Compound & Symmetry & Theory & Formation enthalpy [eV/atom] \\
\hline
Ba3Si4P6 & P21/m & r2SCAN & -0.8 \\